Relaxed structures from a DFT study of the aqueous equilibrium [Fe(C2H8N2)(H2O)4]²⁺ ⇌ [Fe(C2H8N2)(OH)(H2O)3]⁺ + H⁺; ligand, in any protonation state: ethylenediamine

They can include metastable forms and fragments. Learned potentials proposed many of the starting structures.

A dissolved species (2 C, 1 Fe, 13 H, 2 N and 3 O atoms, charge +1, quintet), relaxed in B3LYP-D4 in a continuum of water:
21
pbc="F F F"
Fe 0.952 0.32 -0.085
N -0.145 -1.055 1.275
C -1.539 -1.155 0.795
C -1.546 -1.235 -0.726
N -0.821 -0.074 -1.284
H -0.124 -0.783 2.26
H 0.306 -1.973 1.225
H -2.075 -0.25 1.122
H -2.065 -2.026 1.219
H -2.583 -1.291 -1.096
H -1.023 -2.147 -1.052
H -1.422 0.756 -1.27
H -0.591 -0.232 -2.268
O 0.587 1.888 1.352
O 1.336 2.061 -1.437
O 2.692 -0.465 -0.286
H 1.009 2.755 1.247
H 0.617 1.687 2.301
H 2.063 2.647 -1.172
H 1.521 1.832 -2.362
H 2.849 -1.261 0.242

A dissolved species (2 C, 1 Fe, 15 H, 2 N and 4 O atoms, charge +1, quintet), relaxed in B3LYP-D4 in a continuum of water:
24
pbc="F F F"
Fe 0.608 0.18 0.276
N -0.129 -0.93 -1.48
C -1.33 -1.685 -1.066
C -2.205 -0.818 -0.168
N -1.42 -0.341 0.989
H 0.57 -1.56 -1.877
H -0.369 -0.271 -2.225
H -0.994 -2.573 -0.507
H -1.918 -2.038 -1.929
H -3.098 -1.387 0.141
H -2.552 0.064 -0.729
H -1.312 -1.095 1.672
H -1.918 0.408 1.474
O 1.189 1.479 2.211
O 2.354 1.052 -0.841
O 1.658 -1.097 1.347
O -0.329 2.063 -0.475
H 0.299 2.79 -0.614
H 3.048 1.427 -0.276
H 2.515 -1.341 0.971
H 1.862 2.159 2.052
H -1.037 2.438 0.072
H 2.815 0.416 -1.413
H 1.695 0.661 2.396

A dissolved species (2 C, 1 Fe, 11 H, 2 N and 2 O atoms, charge +1, quintet), relaxed in B3LYP-D4 in a continuum of water:
18
pbc="F F F"
Fe 0.42 -0.286 -1.222
N -1.162 0.78 -0.185
C -1.384 0.085 1.104
C -0.044 -0.345 1.685
N 0.68 -1.177 0.69
H -0.876 1.749 -0.017
H -2.032 0.832 -0.719
H -1.922 0.719 1.827
H -2.005 -0.802 0.906
H -0.195 -0.889 2.631
H 0.576 0.54 1.898
H 0.285 -2.122 0.674
H 1.66 -1.288 0.962
O 0.085 -0.778 -3.01
O 1.839 1.291 -1.125
H -0.128 -1.705 -3.189
H 2.677 1.202 -1.607
H 1.525 2.193 -1.301

A dissolved species (2 C, 1 Fe, 13 H, 2 N and 3 O atoms, charge +1, quintet), relaxed in B3LYP-D4 in a continuum of water:
21
pbc="F F F"
Fe 0.003 -0.857 -1.586
N 0.006 1.919 0.56
C 0.678 1.073 1.586
C 0.196 -0.369 1.602
N 0.689 -1.172 0.462
H 0.218 1.604 -0.458
H -1.014 1.91 0.684
H 1.76 1.125 1.396
H 0.482 1.525 2.568
H 0.539 -0.805 2.554
H -0.905 -0.4 1.607
H 0.437 -2.15 0.632
H 1.714 -1.161 0.469
O 0.059 -2.559 -2.444
O 0.419 1.021 -1.892
O -2.06 -0.546 -0.966
H 0.307 2.897 0.65
H 0.285 -2.57 -3.385
H 1.3 1.215 -2.241
H -2.754 -0.689 -1.629
H -2.36 -1.011 -0.169

A dissolved species (2 C, 1 Fe, 13 H, 2 N and 3 O atoms, charge +1, quintet), relaxed in B3LYP-D4 in a continuum of water:
21
pbc="F F F"
Fe 0.803 0.287 0.451
N 0.045 -0.87 -1.23
C -1.181 -1.588 -0.819
C -2.036 -0.675 0.05
N -1.235 -0.192 1.193
H 0.742 -1.526 -1.591
H -0.163 -0.233 -2.005
H -0.875 -2.472 -0.239
H -1.763 -1.939 -1.686
H -2.945 -1.21 0.372
H -2.355 0.202 -0.535
H -1.146 -0.932 1.894
H -1.708 0.584 1.659
O 2.419 1 -0.925
O 1.871 -0.328 1.921
O 0.196 2.355 0.327
H 0.863 3.036 0.147
H 2.985 1.708 -0.575
H 2.829 -0.244 1.813
H -0.378 2.719 1.02
H 3.033 0.319 -1.241

A dissolved species (2 C, 1 Fe, 15 H, 2 N and 4 O atoms, charge +1, quintet), relaxed in B3LYP-D4 in a continuum of water:
24
pbc="F F F"
Fe 0.673 0.1 0.264
N -0.171 -0.921 -1.521
C -1.364 -1.672 -1.081
C -2.189 -0.821 -0.122
N -1.351 -0.395 1.018
H 0.501 -1.549 -1.965
H -0.431 -0.235 -2.233
H -1.019 -2.582 -0.564
H -1.994 -1.991 -1.928
H -3.078 -1.386 0.204
H -2.542 0.084 -0.64
H -1.238 -1.171 1.676
H -1.814 0.351 1.541
O 1.174 1.481 2.005
O 2.353 1.099 -0.899
O 1.749 -1.391 0.94
O -0.345 1.997 -0.517
H 0.311 2.651 -0.806
H 2.97 1.605 -0.348
H 2.534 -1.142 1.447
H 2.027 1.936 1.917
H -0.894 2.463 0.134
H 2.911 0.468 -1.381
H 1.227 1.02 2.858

A dissolved species with 12 outer waters (2 C, 1 Fe, 39 H, 2 N and 16 O atoms, charge +1, quintet), relaxed in B3LYP-D4 in a continuum of water:
60
pbc="F F F"
Fe -0.171 -0.287 0.29
N -1.156 -1.275 -1.43
C -2.226 -2.131 -0.882
C -2.995 -1.386 0.206
N -2.067 -0.907 1.25
H -0.5 -1.832 -1.978
H -1.548 -0.583 -2.07
H -1.752 -3.027 -0.451
H -2.929 -2.47 -1.661
H -3.777 -2.044 0.618
H -3.496 -0.511 -0.232
H -1.831 -1.671 1.889
H -2.513 -0.187 1.82
O 0.556 0.904 2.084
O 1.56 0.6 -0.823
O 0.916 -1.922 0.796
O -1.325 1.561 -0.318
H -0.756 2.073 -0.941
H 2.304 0.736 -0.195
H 1.775 -1.708 1.192
H 1.496 1.135 1.898
H -1.425 2.156 0.459
H 1.869 -0.024 -1.538
H 0.593 0.314 2.876
O -1.103 1.809 -3.873
H -0.533 2.27 -3.22
H -1.935 1.63 -3.377
O 0.498 4.745 0.156
H 0.014 4.24 0.85
H 1.353 4.967 0.556
O -0.94 3.135 1.899
H -0.389 2.361 2.18
H -1.473 3.395 2.665
O 3.28 -1.241 2.772
H 2.513 -1.147 3.384
H 4.026 -1.522 3.321
O -3.323 1.316 -2.235
H -2.755 1.413 -1.437
H -3.931 2.071 -2.207
O 0.55 2.888 -1.888
H 0.616 3.606 -1.213
H 1.085 2.136 -1.537
O 3.203 1.042 1.331
H 3.891 1.694 1.531
H 3.403 0.237 1.874
O 1.362 -3.332 -1.362
H 2.045 -3.992 -1.174
H 1.214 -2.833 -0.493
O 0.172 -0.494 -4.589
H -0.322 0.322 -4.315
H -0.499 -1.192 -4.626
O 0.864 -0.926 4.088
H 0.667 -0.82 5.031
H 0.38 -1.74 3.782
O -0.303 -2.997 2.825
H 0.046 -3.883 3.003
H 0.183 -2.665 1.995
O 2.171 -1.117 -2.78
H 1.455 -0.925 -3.432
H 1.911 -1.966 -2.347

A dissolved species with 12 outer waters (2 C, 1 Fe, 37 H, 2 N and 15 O atoms, charge +1, quintet), relaxed in B3LYP-D4 in a continuum of water:
57
pbc="F F F"
Fe -0.371 -0.252 0.063
N -1.587 -1.579 1.336
C -2.686 -2.156 0.536
C -2.162 -2.501 -0.853
N -1.535 -1.306 -1.447
H -1.95 -1.135 2.181
H -0.963 -2.33 1.648
H -3.483 -1.399 0.454
H -3.122 -3.051 1.009
H -2.978 -2.899 -1.477
H -1.39 -3.282 -0.772
H -2.248 -0.679 -1.827
H -0.922 -1.563 -2.227
O -0.631 1.295 1.54
O -0.31 1.412 -1.378
O 1.523 -0.74 0.232
H -0.083 2.08 1.294
H -0.379 1.004 2.456
H 0.059 2.206 -0.915
H 0.325 1.168 -2.103
H 1.701 -1.592 -0.212
O 0.146 0.306 3.926
H -0.566 -0.16 4.39
H 0.739 -0.407 3.574
O 1.748 -1.536 2.71
H 1.738 -1.173 1.762
H 2.675 -1.543 2.989
O 3.268 3.468 0.018
H 3.608 4.023 -0.7
H 3.298 2.542 -0.335
O 3.213 0.891 -0.919
H 4.08 0.46 -0.908
H 2.588 0.265 -0.423
O -2.989 1.8 -1.785
H -2.008 1.689 -1.768
H -3.156 2.488 -2.446
O -2.966 2.731 0.852
H -3.073 2.43 -0.08
H -2.236 2.172 1.195
O 1.555 0.568 -3.141
H 2.268 0.675 -2.471
H 1.37 -0.4 -3.157
O -1.539 5.094 0.621
H -1.848 5.564 -0.168
H -2.12 4.293 0.687
O 1.709 -3.45 -0.813
H 2.591 -3.851 -0.821
H 1.314 -3.688 0.063
O 0.882 -2.131 -3.102
H 1.18 -2.636 -2.311
H 1.113 -2.682 -3.864
O 0.633 -3.828 1.678
H 0.818 -4.647 2.162
H 1.094 -3.111 2.178
O 0.56 3.345 0.29
H 1.512 3.592 0.219
H -0.004 4.148 0.36
